Cl5CuMnRb2 [Cmc21]; r²SCAN+U+rVV10; nearest neighbours (Cu–Cl): 2.22 Å; nearest neighbours (Mn–Cl): 2.45 Å; nearest neighbours (Rb–Cl): 3.15 Å
C18H33N3O5 [P1]; r²SCAN+rVV10; nearest neighbours (H–N): 1.02 Å; nearest neighbours (C–H): 1.09 Å; nearest neighbours (C–O): 1.23 Å; nearest neighbours (O–N): 1.38 Å
Co6YZn6 [Immm]; r2SCAN; nearest neighbours (Co–Co): 2.43 Å; nearest neighbours (Co–Zn): 2.49 Å; nearest neighbours (Zn–Zn): 2.54 Å; nearest neighbours (Y–Zn): 2.87 Å
Co3MgO6 [C2]; r²SCAN+U; nearest neighbours (Co–O): 1.86 Å; nearest neighbours (Mg–O): 2.10 Å
Mo5Pt4 [I4/mmm]; r2SCAN; nearest neighbours (Mo–Mo): 2.70 Å; nearest neighbours (Mo–Pt): 2.75 Å
I6MnSnTl2 [R3]; r²SCAN+U+rVV10; nearest neighbours (Mn–I): 2.89 Å; nearest neighbours (Sn–I): 3.11 Å; nearest neighbours (Tl–I): 3.47 Å
Fr2CuCr4O14·2H2O [P-1]; r²SCAN+U; nearest neighbours (O–H): 0.98 Å; nearest neighbours (Cr–O): 1.58 Å; nearest neighbours (Cu–O): 1.92 Å; nearest neighbours (Fr–O): 3.06 Å
AmFrTe3Zn [Cmcm]; r²SCAN+rVV10; nearest neighbours (Zn–Te): 2.64 Å; nearest neighbours (Am–Te): 3.12 Å; nearest neighbours (Fr–Te): 3.86 Å